With DFT-PBEsol, we obtain for a neutral Zn_Cr center in Zn2Cr3AlSe8 in #166 (cell size N_atoms = 28) (remark: doubtful: the moment doesn't fit the electron count, so bands are partly filled on this k-mesh) a net μ_spin per cell of 14.14 Bohr magnetons and a maximum atom-resolved spin moment of 2.859 Bohr magnetons.
Calculations on a Mo_Al center in chalcopyrite CuAlTe2 (1/8 substitution) with optB88-vdW yield a net μ_spin per cell of 1 Bohr magnetons and a maximum atom-resolved spin moment of 0.875 Bohr magnetons.
Calculations on a Ge_Bi center (site 2 of 2) in KNaBi2Ti4O12 in #38 (1/4 substitution) with DFT-PBEsol yield a net μ_spin per cell of 1 Bohr magnetons and a maximum atom-resolved spin moment of 0.202 Bohr magnetons.
Calculations on Sb substituting for Pd (site 2 of 2) in Ba2CaPd3O6 in Fmmm (1 in 6) with DFT-r2SCAN yield a net μ_spin per cell of 1 Bohr magnetons and a maximum atom-resolved spin moment of 0.652 Bohr magnetons.